Simulation summary

non-crystalline Ga-Zn oxide of metal composition Ga:Zn = 2:1, O atom (bonded to 2 Ga and 1 Zn; 2.78 Å from the defect) at an O vacancy holding one H (charge +1; as H on metal; the missing O was bonded to 3 Ga; nearest metals Ga at 1.8 Å, Ga at 1.9 Å, Ga at 2.9 Å, Ga at 3.5 Å and Zn at 3.5 Å) | LAK on r2SCAN geometries (remark: such values missed their lab check; a learned potential made the glass) | electric quadrupole coupling constant C_Q of the O-17 nucleus 4.68 MHz
hexagonal La2O3 (P-3m1), Cr on La's site, net spin 4 μB at charge -1 and 5 μB at charge -2, in a metastable form at charge -1 | hybrid DFT (HSE06) (remark: one charge is never the lowest (negative U); the spin is unsure; such energies were too low in their lab check) | vertical absorption energy for exciting an electron from the defect at charge -2 to the conduction band 2.43 eV
4H-silicon carbide (P6₃mc, no. 186), (Ga_Si–O_C) defect complex, ground-state structure at each charge state q | DD-r2SCAN (remark: not checked against measurements) | ΔV_rel (q = +1, E_F = E_V) 2.1 Å³ | relaxation volume ΔV_rel of the +1 charge state, Fermi energy at the conduction band edge 2.6 Å³ | change in formation energy per unit tensile biaxial strain in the (001) plane for charge state +1 with the Fermi level at the valence band maximum -82 meV/% | dE^f/dε under [100] uniaxial tension, charge state +1, E_F = E_V -33 meV/%
pristine Cu₂O (111) facet, C atom (bonded to O and 2 C, and to O of the surface) of intact adsorbed hexafluoroacetylacetone (enol), areal coverage of 0.81 per square nanometer | r2SCAN on r2SCAN+rVV10 geometries (remark: another termination may be more stable; the surface is metastable, as it has a lower form; includes a rearrangement of the slab; at best metastable, as a reacted form is lower; less sure, as electrons probably drifted into a level that the hole pulls down) | final-state partial charge on C from Bader analysis, including the charge of the core hole -0.02 e | core-hole-induced increase in the adsorbate's Bader electron count (overestimates CT) 0.65
amorphous In-Ga-Zn-O (In:Ga:Zn = 2:1:3), O atom (bonded to 1 Ga and 2 Zn; 1.83 Å from the defect) at interstitial H (charge +1; as a hydroxyl; nearest metals Zn at 2.3 Å, Zn at 2.5 Å, Zn at 2.5 Å, Zn at 2.6 Å and Ga at 2.8 Å) | DFT (r2SCAN) (remark: such values missed their lab check; a learned potential made the glass) | electric quadrupole coupling constant C_Q of the O-17 nucleus 4.65 MHz | quadrupolar asymmetry parameter η_Q 0.85
single Ta adatom at an A step (with a square microfacet) of Re(0001) | transition-state theory on RPBE with r2SCAN+rVV10's prefactor (remark: the same calculation in r2SCAN+rVV10 missed its lab check on barriers) | terrace hopping rate per path at 25 °C 7.5e+06 s⁻¹ | terrace hopping rate per path at 100 °C 9.2e+07 s⁻¹ | terrace hopping rate per path at 250 °C 1.6e+09 s⁻¹ | terrace hopping rate per path at 400 °C 7.9e+09 s⁻¹
reactant complex of the gas-phase reaction Hf(MeCp)2(CH3)2 + Si(OH)2(OSiH3)2 → Hf(OSi(OH)(OSiH3)2)(MeCp)2(CH3) + CH4, singlet; second reactant: a molecular model of a geminal silanol; surface modeled: silica | ωB97X-D3(BJ) | H-C bond distance (bond that forms during the reaction) 2.17 angstrom | Mayer bond index of the H-C bond that the reaction creates 0.09
amorphous In-Ga-Zn-O (In:Ga:Zn = 3:1:1), O atom (bonded to 3 In; 3.78 Å from the defect) at an O vacancy (charge 0; the missing O was bonded to 2 In and 2 Zn; nearest metals Zn at 1.4 Å, Zn at 1.5 Å, In at 2.4 Å, In at 2.6 Å and Zn at 3.6 Å) | LAK on r2SCAN geometries (remark: such values missed their lab check; a learned potential made the glass) | electric quadrupole coupling constant C_Q of the O-17 nucleus 5.72 MHz
α-cristobalite SiO2(101) with 4.9 single silanols per nm², band of the bend of OH bonded to Si (mixed with the Si-O stretch of OH bonded to Si; motion of the slab's own bonds; the higher in wavenumber of 2 such; one mode per cell) at the reacting site before the step O-MoOCl3* + H → O-MoOCl2* + HCl (earlier: MoOCl4 binds at O-H and loses Cl as HCl), 1.6 nm² cell | DFT-PBEsol (remark: not checked against measurements; rough, from few k-points) | I_IR per cell (in-plane, x + y) 100 km/mol
InGaZnO₄ in a low-density amorphous state at 5.53 g/cm³, O atom (bonded to 2 In and 1 Ga; 2.59 Å from the defect) at interstitial H (charge +1; as a hydroxyl; nearest metals In at 2.5 Å, In at 2.6 Å, Ga at 2.9 Å, In at 3.2 Å and In at 3.5 Å) | DFT (r2SCAN) (remark: not checked against measurements; a learned potential made the glass; without the cell's charged background, about 0.2 eV higher per unit of positive charge; with the core hole its sign may differ) | O 1s binding energy shift without final-state effects, relative to the O average in the defect-free film -0.15 eV | change in the atom's initial-state O 1s binding energy on introducing the defect 0.12 eV
zincblende zinc selenide, (V_Se–V_Se) defect complex, ground-state structure at each charge state q | hybrid DFT (HSE06) (remark: the pair may not be bound; not checked against measurements) | minimum eigenvalue of the elastic dipole tensor P(q = +4), electron chemical potential at the VBM (positive for a defect that expands the host) 21.6 eV | elastic dipole tensor, middle principal component, q = +4, E_F at VBM, positive if the defect expands the lattice 22.6 eV | largest principal value of the elastic dipole tensor in charge state +4 with the Fermi level at the VBM (positive for lattice expansion) 23.0 eV
beta-Si3N4 (P63/m), Ti on Si's site next to a vacancy of N, on the N site with 3 Si neighbours at a mean 1.73 Å, net spin 0 μB at charge +3 and 1 μB at charge +2, in a metastable form at charge +2 | DD-r2SCAN (remark: it has rearranged away from the named sites; one charge is never the lowest (negative U)) | (2+/3+) CTL above the VBM 1.65 eV | (2+/3+) CTL below the CBM 5.30 eV